Calculations on K2MgGeTe4 (I-42m) with PET-OMAD-S (machine-learned potential) yield a volume of 31.9 Å³ per atom.

With vdW-DF-cx, we obtain for KSc₂BiO₆ (R3) (at 8 GPa) a volume of 12.8 Å³ per atom.

With DFT-HSE06, we obtain for Ta₂Nb₂Pt (Cm) (ε_[010] = +2.4%, uniaxial) a volume of 17.4 Å³ per atom.

With DFT-r2SCAN, we obtain for Co4N (Pm-3m) (+1.5% biaxial strain in the (111) plane) a volume of 10.3 Å³ per atom.

Calculations on CsSrCO3F (P-6m2) (+1.5% biaxial strain in the (11-20) plane) with SevenNet-0 (machine-learned potential) yield a volume of 18.6 Å³ per atom.

With HSE12, we obtain for stannite Cu2CdSnS4 (I-42m) a volume of 21.5 Å³ per atom.

Calculations on SrN₃Cl (P2₁/m) with N12 yield a volume of 16.8 Å³ per atom.

Calculations on Hf₂AlC (R3̄m) with AM05 yield a volume of 16.2 Å³ per atom.